Simulation summary

Calculations on In₃Ga₂AlP₆ (Pm, no. 6) (+4.5% shear strain between [010] and [100]) with rSCAN (remark: doubtful) yield an electron effective mass of 0.13 m0.
Calculations on MgGa₂GeN₄ (Pmm2, no. 25) with DFT-LDA yield an electron effective mass of 0.19 m0.